DFT results

r²SCAN on r²SCAN+rVV10 geometries gives a surface Ga atom (bonded to 5 O; 1.7 Å below the adsorbate-free surface's top heavy atom) beside reacted ZnEt2 (split into C2H5Zn (on Ga and O) and C2H5 (on Ga)) on pristine β-Ga2O3(010) (coverage 0.73 per nm²) (remark: the surface is metastable, as it has a lower form; other products may be lower) a Bader atomic charge q(Ga) in the electronic ground state of 1.92 e and a Bader atomic charge q(Ga) in the core-hole final state, hole charge counted of 2.30 e. r²SCAN gives the Cl(O)-Ga(Zr) associate in baddeleyite (zirconium oxide) (charge 0, on the O site with 3 Zr at 2.05 to 2.16 Å, atom: Ga with 5 O at 1.89 to 2.10 Å and 1 Cl at 2.31 Å, part of the defect) a ground-state q_Bader(Ga) of 1.96 e. r²SCAN gives amorphous Ta40W35Si25 with one W atom replaced by Ga (mean over sites) (remark: a learned potential made the glass) an atoms-in-molecules (AIM) charge on Ga of -0.28 e, a volume of the Bader basin of Ga of 14.6 Å^3, a magnetic moment of Ga of 0 μ_B and a NN distance around Ga of 2.49 Å. r²SCAN gives a vacancy of P next to interstitial H in zinc-blende GaP (space group F-43m) (charge 0, atom: Ga with 3 P at 2.38 to 2.56 Å and 1 Ga at 2.81 Å, 2.0 Å from the defect) (remark: the vacancy's electrons may be shared out unevenly) a ground-state q_Bader(Ga) of 0.55 e and a change in Ga Bader charge relative to the perfect crystal of -0.25 e. r²SCAN gives the Li(Ga)-V(N) associate in gallium mononitride (charge -1, atom: Ga with 3 N at 1.96 to 1.97 Å, 1.9 Å from the defect) (remark: the vacancy's electrons may be shared out unevenly) a ground-state q_Bader(Ga) of 1.19 e and a change in Ga Bader charge relative to the perfect crystal of -0.42 e. r²SCAN predicts that vacancy-mediated migration of Ga in cubic RuTi (space group Pm-3m) (on Ti's site, paired with a vacancy of Ti) has a q_Bader(Ga) at the transition state of 0.25 e, a Ga magnetic moment at the saddle point of 0 μ_B, a defect relaxation volume in the saddle-point configuration of -2.6 Å^3, a shortest Ga-Ru interatomic distance at the saddle point of 2.65 Å and a shortest Ga-Ti interatomic distance at the saddle point of 2.98 Å. r²SCAN predicts that Re on Ga's site in CuAu-I ordered InGaAs2 (space group P-4m2) (In and Ga in alternate (001) planes (the real alloy is mostly random), charge 0, atom: Ga with 4 As at 2.48 to 2.51 Å, 4.1 Å from the defect) has a ground-state q_Bader(Ga) of 0.66 e and a change in Ga Bader charge relative to the perfect crystal of -0.02 e.